1. non-crystalline InGaZnO4, Ga atom (neighbours O at 1.82, 1.83, 1.85 and 1.91 Å; nearest metal In at 2.92 Å; 2.92 Å from the defect) at interstitial H (charge 0; as H on metal; nearest metals Zn at 1.7 Å, Zn at 2.7 Å, Zn at 2.8 Å, Ga at 2.9 Å and Zn at 3.0 Å): r²SCAN (remark: a learned potential made the glass; this method's Ga and In couplings were 30 to 70% too small in two measured radicals; the isotropic part lacks core polarization; this form is never the stable one in HSE06) A_iso(⁶⁹Ga) -16.4 MHz, principal ⁶⁹Ga hyperfine coupling constant of smallest magnitude -15.6 MHz, gallium-69 principal hyperfine parameter A of intermediate magnitude -16.6 MHz, largest-magnitude principal value of the ⁶⁹Ga hyperfine tensor -17.0 MHz